Q: What does r²SCAN give for OsRu in Pmma?
A: The bulk modulus is 385 GPa.

Q: What does G₀W₀@r2SCAN give for AsSc3Se in P2_1/m?
A: The lifetime of electrons at 2 eV by G0W0 is 3.3 fs, the inelastic mean free path of electrons at 2 eV by G0W0 is 0.6 nm, the inelastic mean free path of electrons at 5 eV by G0W0 is 0.3 nm, the lifetime of holes at 2 eV by G0W0 is 9.1 fs and the inelastic mean free path of holes at 2 eV by G0W0 is 3.4 nm.

Q: What does r²SCAN give for GaHf2SbO8 in Immm?
A: The density is 8.00 g/cm³, the energy above competing phases is 41 meV/atom and the cohesive energy is 6.16 eV/atom.

Task: estimate the r2SCAN+rVV10 result for Bi3Sb6Sn in P1.
Answer: volume 32.1 Å³/atom

Q: What does r²SCAN give for Au2BePt2 in P6_3/mmc?
A: The net moment is 0.00 μB/atom.

Task: estimate the r²SCAN result for SSc3Se3 in I4_132 (wavelength: 1000, thickness: 10).
Answer: redness a* -9, yellowness b* -1, chroma C* 9, share of sunlight that a flat surface absorbs 69 %, transmittance of daylight through a film 10 nm thick 58 % and width of the hyperbolic range of photon energy 0.00 eV

Task: estimate the r²SCAN result for a (01-15) slab of AlLaO6SnTi in R3 (remark: may be polar).
Answer: surface energy 1.32 J/m2

Task: estimate the r2SCAN, of the electrons alone, at long wavelengths result for Ac2O3 in P-3m1.
Answer: birefringence 0.012 and refractive index 2.046

Task: estimate the ensemble Monte Carlo (on r2SCAN's valleys corrected by HSE06) result for AgAl2LiTe4 in I-4 (bands: hse06, direction: fastest, kelvin: 300, field: 100, length: 50).
Answer: electron mobility along the field by Monte Carlo 670 cm²/(V s)

Q: What does r2SCAN+U give for Mo2O11P2 in Fmm2?
A: The bulk modulus is 75 GPa.

Task: estimate the ensemble Monte Carlo (on r2SCAN's valleys corrected by HSE06) result for Li2PbTeO6 in R3 (bands: hse06, direction: fastest, kelvin: 300, field: 100, length: 50).
Answer: maximum drift velocity of electrons 1.92 10⁷ cm/s, field at which electrons reach 90% of their maximum velocity 380 kV/cm, drift velocity of electrons at 100 kV/cm 0.86 10⁷ cm/s, mean energy of electrons at 100 kV/cm 0.054 eV, mean velocity of electrons over their first 50 nm at 100 kV/cm 0.82 10⁷ cm/s and electron mobility along the field by Monte Carlo 130 cm²/(V s)

Q: What does r²SCAN give for Zr3SnO8 in P-43m?
A: The shear modulus is 45 GPa and the Young's modulus is 126 GPa.

Q: What does strained cells' levels (r2SCAN, without spin-orbit coupling) give for MgZnAsI in R-3m (temperature: 900, bands: hse06, carriers: electrons, doping: 19)?
A: The electrons' deformation potential is 3.1 eV.

Task: estimate the HSEsol result for S4Sn5Te in Cmc2_1.
Answer: net moment 0.00 μB/atom

Q: What does r2SCAN+rVV10 give for HgO in F-43m?
A: The energy of formation is -0.25 eV/atom.
Experimentally, HgO (Pnma) has a formation enthalpy of -21.5 kcal/mol (calorimetry).

Task: estimate the r²SCAN result for Cu3Ga3Hg4Mg4Te14 in C222.
Answer: volume 31.4 Å³/atom